DFT results

At the LDA (VWN) level, ordered Hf<sub>0.5</sub>Ti<sub>0.5</sub>Si<sub>2</sub> (F222) shows an electronic DOS in a window of about ±0.2 eV centered on the Fermi energy of 0.356 states/eV per atom.

At the r2SCAN level, lead zirconium tin oxide (Pb<sub>2</sub>ZrSnO<sub>6</sub>) (Pmm2) (uniaxial strain ∥ [100]: +1.5%, transverse dimensions constant) shows a mean distance to the closest neighbouring atom of 2.116 Å, a distance from zirconium to the closest atom in its first coordination shell of 2.038 Å and a longest Zr bond length in the first coordination shell of 2.161 Å.